SevenNet-0 (machine-learned potential) gives SnGeTeSe in Cm a volume of 29.1 Å³/atom.